Computed values

* Hf3BSe3 (P21/m), neutral B-on-Se antisite (5-fold site), 28-atom cell, from the pure elements: DFT (r2SCAN) E_f 4.50 eV
* zirconium tantalum nitride ZrTaN3 (Pnma, no. 62), (100) slab, thickness t = 11.4 Å: hybrid DFT (HSE06) theoretical band gap 1.13 eV
* beryllium zinc sulfide BeZnS2 (Pmc2_1, no. 26), (010) slab, thickness t = 18.8 Å: HSEsol E_vac − E_VBM 6.64 eV
* CaBiO2I (100) (I4mm, no. 107), thickness t = 4.0 Å: HISS+SOC theoretical band gap 3.23 eV